Simulation summary

## single Cu-for-Si substitution 2.1 Å under the terminating Sc plane of ScSi(010), axes c < a < b
BEEF-vdW on rescaled rev-vdW-DF2 geometries results
remark: the same calculation in rev-vdW-DF2 missed its lab check on pure metals; run without spin, though it may be magnetic; reference state: run without spin, though it may be magnetic
E_seg (vs. equivalent site 5.4 Å deep, negative when this site is preferred): -0.20 eV

## Zn in place of one Si atom 0.6 Å below the Co/Si-terminated CoSi(100) surface
rev-vdW-DF2 results
remark: this method missed its lab check on pure metals
E_seg (vs. equivalent site 4.4 Å deep, negative when this site is preferred): -0.17 eV

## cubic Al3Sc (space group Pm-3m), Al-site Hf at the (111) superlattice intrinsic stacking fault, R = 1/3[-1-12]
RPBE on r2SCAN geometries results
remark: not checked against measurements
segregation energy at the site closest to the fault plane (negative = bound): -0.105 eV
segregation energy at the lowest-energy site near the fault (negative = bound): -0.195 eV

## hexagonal SiC (space group P63mc), substitutional As on the Si site at the (3,1) single Shockley stacking fault on the (0001) plane, 4H polytype, Zhdanov stacking sequence running towards the silicon face, in the +1 charge state
r2SCAN (VASP) results
remark: not checked against measurements; uncertain by about 0.005 eV from the potential step across the fault
segregation energy (on the site nearest the fault plane, negative if bound, from the bulk's hexagonal site, from the side of the polar fault on which the guest's energy is lower): 0.026 eV
segregation energy (on the lowest site near the fault, negative if bound, from the bulk's hexagonal site, from the side of the polar fault on which the guest's energy is lower): 0.000 eV

## cubic GaP (space group F-43m), Ca_Ga at the (111) CTB, rotational twin, charge state -1
PBEsol on rescaled r2SCAN geometries (VASP) results
remark: not checked against measurements; uncertain by about 0.005 eV from the potential step across the fault
dopant segregation energy at the site closest to the fault plane, taken from the side of the polar fault with the lower dopant energy, negative values meaning segregation is favored: -0.052 eV
dopant segregation energy at the most favorable site near the fault, taken from the side of the polar fault with the lower dopant energy, negative values meaning segregation is favored: -0.104 eV

## W (space group Im-3m), Mo on W's site at the coherent twin boundary on (112)
RPBE on r2SCAN geometries results
remark: not checked against measurements
segregation energy at the site closest to the fault plane (negative = bound): -0.005 eV
segregation energy at the lowest-energy site near the fault (negative = bound): -0.042 eV

## cubic BN (space group F-43m), C_N at the (111) CTB, rotational twin, charge state -1
HSE06 on r2SCAN geometries results
remark: not checked against measurements
dopant segregation energy at the site closest to the fault plane, taken from the side of the polar fault with the lower dopant energy, negative values meaning segregation is favored: 0.045 eV
dopant segregation energy at the most favorable site near the fault, taken from the side of the polar fault with the lower dopant energy, negative values meaning segregation is favored: -0.024 eV

## hexagonal ZnO (space group P63mc), P substituting for O at the I1 intrinsic stacking fault on (0001), defect charge of -1
HSE06 on r2SCAN geometries results
remark: not checked against measurements
dopant segregation energy at the site closest to the fault plane, taken from the side of the polar fault with the lower dopant energy, negative values meaning segregation is favored: -0.064 eV

## hexagonal GaN (space group P63mc), Te substituting for N at the I1 intrinsic stacking fault on (0001), defect charge of +1
HSE06 on r2SCAN geometries results
remark: not checked against measurements
dopant segregation energy at the site closest to the fault plane, taken from the side of the polar fault with the lower dopant energy, negative values meaning segregation is favored: -0.015 eV
dopant segregation energy at the most favorable site near the fault, taken from the side of the polar fault with the lower dopant energy, negative values meaning segregation is favored: -0.058 eV

## hexagonal Ge (space group P63/mmc), substitutional carbon atom occupying the germanium site at the (0001) stacking fault of type I3 (T2), defect charge of 0
r2SCAN (VASP) results
remark: not checked against measurements
segregation energy at the site closest to the fault plane (negative = bound): 0.002 eV
segregation energy at the lowest-energy site near the fault (negative = bound): -0.044 eV
Δγ per 1% of sites (dilute random solution estimate): 1.9 mJ/m²

## cubic Ag (space group Fm-3m), Cd_Ag at the unstable stacking fault along the 1/6[11-2] slip path on (111)
RPBE on r2SCAN geometries results
remark: not checked against measurements
segregation energy at the site closest to the fault plane (negative = bound): -0.017 eV

## Pt (space group Fm-3m), Al on Pt's site at the top of the slip by 1/6[11-2] on (111)
PBEsol on r2SCAN geometries results
remark: not checked against measurements
segregation energy at the site closest to the fault plane (negative = bound): 0.008 eV
segregation energy at the lowest-energy site near the fault (negative = bound): -0.044 eV

## AlN (space group P63mc), Mg on Al's site at the I2 stacking fault on (0001), charge -1
r2SCAN results
remark: not checked against measurements
dopant segregation energy at the site closest to the fault plane, taken from the side of the polar fault with the lower dopant energy, negative values meaning segregation is favored: 0.285 eV
dopant segregation energy at the most favorable site near the fault, taken from the side of the polar fault with the lower dopant energy, negative values meaning segregation is favored: 0.087 eV

## cubic Ru (space group Fm-3m), interstitial C atom at a coherent twin interface on the (111) plane
RPBE on r2SCAN geometries results
remark: not checked against measurements
defect–fault interaction energy at the energetically preferred fault site, negative if attractive: 0.794 eV
segregation energy at the lowest-energy site near the fault (negative = bound): 0.057 eV

## cubic RuAl (space group Pm-3m), substitutional Ga on the Ru site at the [001](110) unstable stacking fault
r2SCAN results
remark: not checked against measurements; this method probably overstates the magnetism; the straight path's top, though a path that relaxes sideways is lower
segregation energy at the site closest to the fault plane (negative = bound): 0.361 eV
segregation energy at the lowest-energy site near the fault (negative = bound): -0.008 eV

## cubic Cu (space group Fm-3m), In_Cu at the (111) CTB
r2SCAN results
remark: not checked against measurements
segregation energy at the site closest to the fault plane (negative = bound): -0.045 eV

## cubic GaAs (space group F-43m), Si substituting for Ga at the (110) antiphase boundary, with an in-plane translation away from the ideal structure, q = +1
r2SCAN (VASP) results
remark: not checked against measurements; the reference site may not be converged
segregation energy at the site closest to the fault plane (negative = bound): -0.206 eV

## cubic InAs (space group F-43m), Be_In at the (111) CTB, rotational twin, charge state -1
r2SCAN results
remark: not checked against measurements
dopant segregation energy at the site closest to the fault plane, taken from the side of the polar fault with the lower dopant energy, negative values meaning segregation is favored: 0.038 eV
dopant segregation energy at the most favorable site near the fault, taken from the side of the polar fault with the lower dopant energy, negative values meaning segregation is favored: 0.001 eV

## hexagonal InN (space group P63mc), As substituting for N at the I2 intrinsic stacking fault on (0001), defect charge of 0
HSE06 on r2SCAN geometries results
remark: not checked against measurements
segregation energy at the site closest to the fault plane (negative = bound): -0.161 eV

## tetragonal WSi2 (space group I4/mmm), B substituting for Si at the (110) stacking fault, R = 1/4[1-11]
PBEsol on r2SCAN geometries results
remark: not checked against measurements
segregation energy at the site closest to the fault plane (negative = bound): -0.213 eV

## cubic Al (space group Fm-3m), interstitial N atom at a coherent twin interface on the (111) plane
RPBE on rescaled r2SCAN geometries (VASP) results
remark: not checked against measurements
defect–fault interaction energy at the energetically preferred fault site, negative if attractive: -0.005 eV

## Si (space group Fd-3m), Bi on Si's site at the coherent twin boundary on (111), charge 0, with its carrier, as in a heavily doped crystal
HSE06 on r2SCAN geometries (VASP) results
remark: not checked against measurements; the cell has little or no gap
segregation energy at the site closest to the fault plane (negative = bound): -0.046 eV
segregation energy at the lowest-energy site near the fault (negative = bound): -0.052 eV

## cubic Mo (space group Im-3m), Y_Mo at the (112) CTB
PBEsol on r2SCAN geometries results
remark: not checked against measurements
segregation energy at the site closest to the fault plane (negative = bound): -0.142 eV
segregation energy at the lowest-energy site near the fault (negative = bound): -0.159 eV

## cubic GaSb (space group F-43m), C substituting for Sb at the (110) antiphase boundary, defect charge of -1
HSE06 on r2SCAN geometries (VASP) results
remark: not checked against measurements
segregation energy at the site closest to the fault plane (negative = bound): 0.194 eV
segregation energy at the lowest-energy site near the fault (negative = bound): -0.011 eV